* tetragonal (P42/nmc) ZrO2 with Gd on 6.25% of the cation sites and compensating vacancies on 1.56% of the O sites, clamped to the polar phase's (111) plane at -3% biaxial strain, in its own lowest orientation, one quasi-random Zr30Gd2O63 cell: r²SCAN (remark: not checked against measurements; the tetragonal cell is distorted, and is tetragonal only on average) minimum pseudocubic lattice parameter 5.136 Å, pseudocubic lattice parameter b_pc, with a_pc ≤ b_pc ≤ c_pc 5.167 Å, longest cell edge in the pseudocubic setting 5.325 Å
* Al-substituted m-phase ZrO2 (P21/c) with an Al cation fraction of 6.25% and a compensating O-vacancy fraction of 1.56%, -1% biaxial strain relative to the polar phase's (001) plane, lowest-energy orientation for this phase, one Zr30Al2O63 SQS cell: r2SCAN+rVV10 (remark: not checked against measurements) minimum pseudocubic lattice parameter 4.993 Å, pseudocubic lattice parameter b_pc, with a_pc ≤ b_pc ≤ c_pc 5.204 Å, longest cell edge in the pseudocubic setting 5.321 Å
* monoclinic Hf0.5Zr0.5O2, space group P21/c, with Al on 12.5% and W on 6.25% of cation sites, relaxed lattice parameters and positions (zero stress), one Hf13Zr13Al4W2O64 SQS, no configurational averaging: HSE06 (remark: not checked against measurements) minimum pseudocubic lattice parameter 5.086 Å, pseudocubic lattice parameter b_pc, with a_pc ≤ b_pc ≤ c_pc 5.095 Å, longest cell edge in the pseudocubic setting 5.321 Å
* Lu:Hf0.5Zr0.5O2 in the antipolar Pbca phase, 6.25 cation% Lu, with compensating V_O on 1.56% of O sites, relaxed lattice parameters and positions (zero stress), one Hf15Zr15Lu2O63 SQS, no configurational averaging: r²SCAN (remark: not checked against measurements) minimum pseudocubic lattice parameter 5.038 Å, pseudocubic lattice parameter b_pc, with a_pc ≤ b_pc ≤ c_pc 5.103 Å, longest cell edge in the pseudocubic setting 5.256 Å
* antipolar orthorhombic (Pbca) ZrO2 with La on 12.5% of the cation sites and compensating vacancies on 3.12% of the O sites, with the dopants filling adjacent cation planes in turn, normal to the polar phase's c axis, supercell of Zr28La4O62, σ_ij = 0 for all components: GGA-PBEsol (remark: not checked against measurements; the antipolar phase is strongly distorted) minimum pseudocubic lattice parameter 5.110 Å, pseudocubic lattice parameter b_pc, with a_pc ≤ b_pc ≤ c_pc 5.177 Å, longest cell edge in the pseudocubic setting 5.238 Å
* Al-substituted m-phase HfO2 (P21/c) with an Al cation fraction of 6.25% and a compensating O-vacancy fraction of 1.56%, +3% biaxial strain relative to the polar phase's (111) plane, lowest-energy orientation for this phase, one Hf30Al2O63 SQS cell: GGA-PBEsol (remark: not checked against measurements) minimum pseudocubic lattice parameter 4.951 Å, pseudocubic lattice parameter b_pc, with a_pc ≤ b_pc ≤ c_pc 5.120 Å, longest cell edge in the pseudocubic setting 5.281 Å
* Sc-substituted m-phase Hf0.25Zr0.75O2 (P21/c) with a Sc cation fraction of 6.25% and a compensating O-vacancy fraction of 1.56%, relaxed lattice parameters and positions (zero stress), one Zr23Hf7Sc2O63 SQS, no configurational averaging: r²SCAN (remark: not checked against measurements) minimum pseudocubic lattice parameter 5.149 Å, pseudocubic lattice parameter b_pc, with a_pc ≤ b_pc ≤ c_pc 5.205 Å, longest cell edge in the pseudocubic setting 5.319 Å
* t-phase Hf0.5Zr0.5O2 (space group P42/nmc) with 12.5 cation% Sc and 12.5 cation% Nb, relaxed lattice parameters and positions (zero stress), one Hf12Zr12Sc4Nb4O64 SQS, no configurational averaging: LDA (remark: not checked against measurements) minimum pseudocubic lattice parameter 4.998 Å, pseudocubic lattice parameter b_pc, with a_pc ≤ b_pc ≤ c_pc 5.013 Å, longest cell edge in the pseudocubic setting 5.093 Å
* tetragonal polymorph of Hf0.5Zr0.5O2 (P42/nmc), +3% biaxial strain relative to the polar phase's (101) plane, lowest-energy orientation for this phase, one Hf16Zr16O64 SQS cell: LDA (remark: not checked against measurements; the tetragonal cell is distorted, and is tetragonal only on average) minimum pseudocubic lattice parameter 5.015 Å, pseudocubic lattice parameter b_pc, with a_pc ≤ b_pc ≤ c_pc 5.134 Å, longest cell edge in the pseudocubic setting 5.147 Å
* tetragonal (P42/nmc) Hf0.5Zr0.5O2 co-doped with Gd on 6.25% and Ga on 6.25% of the cation sites, with compensating vacancies on 3.12% of the O sites, relaxed lattice parameters and positions (zero stress), one Hf14Zr14Gd2Ga2O62 SQS, no configurational averaging: r2SCAN+rVV10 (remark: not checked against measurements) minimum pseudocubic lattice parameter 5.079 Å, pseudocubic lattice parameter b_pc, with a_pc ≤ b_pc ≤ c_pc 5.117 Å, longest cell edge in the pseudocubic setting 5.120 Å
* non-polar orthorhombic (Pbcn) HfO2 with Al on 12.5% of the cation sites and compensating vacancies on 3.12% of the O sites, with the dopants clustered on neighbouring sites, supercell of Hf28Al4O62, σ_ij = 0 for all components: GGA-PBEsol (remark: not checked against measurements) minimum pseudocubic lattice parameter 4.883 Å, pseudocubic lattice parameter b_pc, with a_pc ≤ b_pc ≤ c_pc 5.135 Å, longest cell edge in the pseudocubic setting 5.614 Å
* antipolar Hf0.5Zr0.5O2 (orthorhombic, Pbca, No. 61) with cation-site occupancies of 3.12% Ga and 3.12% Sc and a compensating O-site vacancy fraction of 1.56%, relaxed lattice parameters and positions (zero stress), one Hf15Zr15GaScO63 SQS, no configurational averaging: r2SCAN+rVV10 (remark: not checked against measurements) minimum pseudocubic lattice parameter 5.008 Å, pseudocubic lattice parameter b_pc, with a_pc ≤ b_pc ≤ c_pc 5.068 Å, longest cell edge in the pseudocubic setting 5.226 Å
* polar orthorhombic (Pca21) ZrO2 with Y on 6.25% of the cation sites and compensating vacancies on 1.56% of the O sites, clamped to the polar phase's (111) plane at +1% biaxial strain, in its own lowest orientation, one quasi-random Zr30Y2O63 cell: r2SCAN+rVV10 (remark: not checked against measurements) minimum pseudocubic lattice parameter 5.097 Å, pseudocubic lattice parameter b_pc, with a_pc ≤ b_pc ≤ c_pc 5.131 Å, longest cell edge in the pseudocubic setting 5.298 Å
* Hf0.5Zr0.5O2 + 6.25 at.% Ga + 6.25 at.% Ta (cation basis), orthorhombic Pbca, antipolar, relaxed lattice parameters and positions (zero stress), one Hf14Zr14Ga2Ta2O64 SQS, no configurational averaging: r²SCAN (remark: not checked against measurements) minimum pseudocubic lattice parameter 5.000 Å, pseudocubic lattice parameter b_pc, with a_pc ≤ b_pc ≤ c_pc 5.060 Å, longest cell edge in the pseudocubic setting 5.223 Å
* Al-substituted Pbca HfO2 (6.25% of cation sites) carrying both compensating (1.56%) and uncompensated (1.56%) vacancies on the O sublattice, relaxed lattice parameters and positions (zero stress), one Hf30Al2O62 SQS, no configurational averaging: LDA (remark: not checked against measurements) minimum pseudocubic lattice parameter 4.938 Å, pseudocubic lattice parameter b_pc, with a_pc ≤ b_pc ≤ c_pc 4.968 Å, longest cell edge in the pseudocubic setting 5.143 Å
* Hf0.5Zr0.5O2 in the antipolar Pbca phase with Sn substituting on 6.25% of cation sites and uncompensated V_O on 1.56% of O sites, relaxed lattice parameters and positions (zero stress), one Hf15Zr15Sn2O63 SQS, no configurational averaging: r2SCAN+rVV10 (remark: not checked against measurements) minimum pseudocubic lattice parameter 5.002 Å, pseudocubic lattice parameter b_pc, with a_pc ≤ b_pc ≤ c_pc 5.076 Å, longest cell edge in the pseudocubic setting 5.245 Å
* antipolar orthorhombic (Pbca) ZrO2 with Al on 9.38% of the cation sites and V on 9.38% of the cation sites, stress-free, one quasi-random Zr26Al3V3O64 cell: LDA (remark: not checked against measurements) minimum pseudocubic lattice parameter 4.934 Å, pseudocubic lattice parameter b_pc, with a_pc ≤ b_pc ≤ c_pc 5.006 Å, longest cell edge in the pseudocubic setting 5.155 Å
* Nb-doped monoclinic Hf0.5Zr0.5O2 (P21/c) with 12.5% of cation sites doped and charge-compensating cation vacancies on 3.12% of cation sites, relaxed lattice parameters and positions (zero stress), one Zr14Hf13Nb4O64 SQS, no configurational averaging: LDA (remark: not checked against measurements) minimum pseudocubic lattice parameter 5.048 Å, pseudocubic lattice parameter b_pc, with a_pc ≤ b_pc ≤ c_pc 5.148 Å, longest cell edge in the pseudocubic setting 5.207 Å
* nonpolar orthorhombic Pbcn polymorph of HfO2 in which Y occupies 6.25% and Ti occupies 3.12% of the metal sites while vacancies on 1.56% of the O sites maintain electroneutrality, relaxed lattice parameters and positions (zero stress), one Hf29Y2TiO63 SQS, no configurational averaging: r2SCAN+rVV10 (remark: not checked against measurements) minimum pseudocubic lattice parameter 4.945 Å, pseudocubic lattice parameter b_pc, with a_pc ≤ b_pc ≤ c_pc 5.211 Å, longest cell edge in the pseudocubic setting 5.677 Å
* monoclinic (P21/c) ZrO2 with La on 12.5% of the cation sites, Ti on 6.25% of the cation sites and compensating vacancies on 3.12% of the O sites, stress-free, one quasi-random Zr26La4Ti2O62 cell: HSE06 (remark: not checked against measurements) minimum pseudocubic lattice parameter 5.192 Å, pseudocubic lattice parameter b_pc, with a_pc ≤ b_pc ≤ c_pc 5.218 Å, longest cell edge in the pseudocubic setting 5.370 Å
* monoclinic HfO2, space group P21/c, with Y on 3.12% and Nb on 3.12% of cation sites, relaxed lattice parameters and positions (zero stress), one Hf30YNbO64 SQS, no configurational averaging: HSE06 (remark: not checked against measurements) minimum pseudocubic lattice parameter 5.132 Å, pseudocubic lattice parameter b_pc, with a_pc ≤ b_pc ≤ c_pc 5.177 Å, longest cell edge in the pseudocubic setting 5.307 Å
* non-polar orthorhombic (Pbcn) Hf0.5Zr0.5O2 with Ti on 6.25% of the cation sites, clamped to the polar phase's (001) plane at 0% biaxial strain, in its own lowest orientation, one quasi-random Hf15Zr15Ti2O64 cell: r²SCAN (remark: not checked against measurements) minimum pseudocubic lattice parameter 5.031 Å, pseudocubic lattice parameter b_pc, with a_pc ≤ b_pc ≤ c_pc 5.265 Å, longest cell edge in the pseudocubic setting 5.614 Å
* P42/nmc tetragonal Hf0.5Zr0.5O2 containing 9.38% cerium on the metal sites, relaxed lattice parameters and positions (zero stress), one Zr15Hf14Ce3O64 SQS, no configurational averaging: r²SCAN minimum pseudocubic lattice parameter 5.109 Å, pseudocubic lattice parameter b_pc, with a_pc ≤ b_pc ≤ c_pc 5.116 Å, longest cell edge in the pseudocubic setting 5.237 Å
* lanthanum-doped tetragonal HfO2 (space group P42/nmc) with La on 12.5% of its cation sites and compensating vacancies on 3.12% of its O sites, +2% biaxial strain relative to the polar phase's (111) plane, lowest-energy orientation for this phase, one Hf28La4O62 SQS cell: r2SCAN+rVV10 (remark: not checked against measurements; the tetragonal cell is distorted, and is tetragonal only on average) minimum pseudocubic lattice parameter 5.166 Å, pseudocubic lattice parameter b_pc, with a_pc ≤ b_pc ≤ c_pc 5.167 Å, longest cell edge in the pseudocubic setting 5.227 Å
* HfO2 (polar orthorhombic Pca2₁) doped with Mg on 3.12% of the cation sublattice and charge-balanced by vacancies on 1.56% of O sites, +3% biaxial strain relative to the polar phase's (111) plane, lowest-energy orientation for this phase, one Hf31MgO63 SQS cell: r2SCAN+rVV10 (remark: not checked against measurements) minimum pseudocubic lattice parameter 5.082 Å, pseudocubic lattice parameter b_pc, with a_pc ≤ b_pc ≤ c_pc 5.097 Å, longest cell edge in the pseudocubic setting 5.298 Å
* monoclinic (P21/c) ZrO2 with Si on 6.25% of the cation sites, clamped to the polar phase's (001) plane at -2% biaxial strain, in its own lowest orientation, one quasi-random Zr30Si2O64 cell: r2SCAN+rVV10 (remark: not checked against measurements; the monoclinic phase is strongly distorted) minimum pseudocubic lattice parameter 4.948 Å, pseudocubic lattice parameter b_pc, with a_pc ≤ b_pc ≤ c_pc 5.200 Å, longest cell edge in the pseudocubic setting 5.438 Å
* antipolar orthorhombic (Pbca) Hf0.5Zr0.5O2 with Al on 6.25% of the cation sites, compensating vacancies on 1.56% of the O sites and uncompensated vacancies on 3.12% of the O sites, stress-free, one quasi-random Hf15Zr15Al2O61 cell: LDA (remark: not checked against measurements) minimum pseudocubic lattice parameter 4.954 Å, pseudocubic lattice parameter b_pc, with a_pc ≤ b_pc ≤ c_pc 4.990 Å, longest cell edge in the pseudocubic setting 5.150 Å
* P42/nmc HfO2 containing 12.5 cation% V and compensating cation vacancies on 3.12% of the cation sites, relaxed lattice parameters and positions (zero stress), one Hf27V4O64 SQS, no configurational averaging: LDA (remark: not checked against measurements; the tetragonal cell is distorted, and is tetragonal only on average) minimum pseudocubic lattice parameter 4.988 Å, pseudocubic lattice parameter b_pc, with a_pc ≤ b_pc ≤ c_pc 4.992 Å, longest cell edge in the pseudocubic setting 5.161 Å
* ZrO2:N in the monoclinic P21/c phase, N on 3.12% of the anion sublattice, compensating V_O on 1.56% of sites, Zr32O61N2 supercell in its lowest-energy orientation, clamped to the -2% biaxially strained (001) plane of the polar phase: LDA (remark: not checked against measurements) minimum pseudocubic lattice parameter 4.920 Å, pseudocubic lattice parameter b_pc, with a_pc ≤ b_pc ≤ c_pc 5.104 Å, longest cell edge in the pseudocubic setting 5.340 Å
* oxygen-deficient tetragonal Hf0.25Zr0.75O2 (P42/nmc), 6.25% of O sites vacant with no charge compensation, relaxed lattice parameters and positions (zero stress), one Zr24Hf8O60 SQS, no configurational averaging: r²SCAN (remark: not checked against measurements) minimum pseudocubic lattice parameter 5.071 Å, pseudocubic lattice parameter b_pc, with a_pc ≤ b_pc ≤ c_pc 5.081 Å, longest cell edge in the pseudocubic setting 5.194 Å
* Si-doped antipolar orthorhombic Pbca Hf0.5Zr0.5O2 with 6.25% of the cation sites occupied by Si, +3% biaxial strain relative to the polar phase's (111) plane, lowest-energy orientation for this phase, one Hf15Zr15Si2O64 SQS cell: r2SCAN+rVV10 (remark: not checked against measurements) minimum pseudocubic lattice parameter 5.087 Å, pseudocubic lattice parameter b_pc, with a_pc ≤ b_pc ≤ c_pc 5.117 Å, longest cell edge in the pseudocubic setting 5.278 Å
* t-phase HfO2 (space group P42/nmc) with 6.25 cation% Ca and 6.25 cation% Mo, relaxed lattice parameters and positions (zero stress), one Hf28Ca2Mo2O64 SQS, no configurational averaging: r²SCAN (remark: not checked against measurements; the tetragonal cell is distorted, and is tetragonal only on average) minimum pseudocubic lattice parameter 5.085 Å, pseudocubic lattice parameter b_pc, with a_pc ≤ b_pc ≤ c_pc 5.113 Å, longest cell edge in the pseudocubic setting 5.185 Å